DFT results

crystal	case	functional	remark	percentage of surface area on (10$\bar{1}$0) facets [%]	percentage of surface area on (0001) facets [%]	percentage of surface area on (11$\bar{2}$0) facets [%]
Wulff shape of wurtzite (P63mc) ZnO	with water at a chemical potential of -1.5 eV from a free molecule's energy at 0 K, built from the faces (0001), (10-10), (11-20)	r2SCAN+rVV10	not checked against measurements	44	34	22